DFT results

Formula  Space group  Functional  Cell length a [Å]  experimental value
rock-salt AgBr  Fm-3m  SCAN  5.768  a = 5.77 Å (sodium chloride structure, 298 K)